N12 gives Mg3VRh4 [P4/mmm] a N(E) within ~0.4 eV of E_F of 0.776 states/eV per atom, a spin polarization near E_F of 9.86 % and a max. atomic spin moment m_s of 0.274 Bohr magnetons. PET-OMAD-S (machine-learned potential) predicts that SrInClBr2 [P21/m] (remark: without LO-TO splitting) has a top zone-centre optical mode of 183 1/cm. r²SCAN+D3(BJ)-ATM predicts that a neutral hafnium-site vacancy in HfSnS4 [C2/m] (36-atom simulation cell, with respect to the elemental phases) has a formation enthalpy of 7.74 eV. PBEsol gives the ScZr8(001) surface [I4/mmm] (4.4-Å-thick slab) a WF of 3.94 eV. HSE06 predicts that SrB2PtO6 [R-3] has a formation energy per atom of -2.12 eV/atom. TM gives the (100) surface of In2Al3P2As3 [C2] (18.2 Å film) an ionization potential of 4.69 eV. LDA gives magnesium selenate (MgSeO4) [I-4] an arithmetic mean of the Voigt and Reuss shear moduli of 5.03 GPa, a VRH-averaged elastic modulus E of 13.12 GPa, a C11 of 25.29 GPa, a C12 of 0.66 GPa and a C13 of 9.22 GPa. r²SCAN+rVV10 gives the LaNiGeN(100) surface [P4/nmm] (7.6-Å-thick slab) a N(E) within ~0.2 eV of E_F of 0.536 states/eV per atom.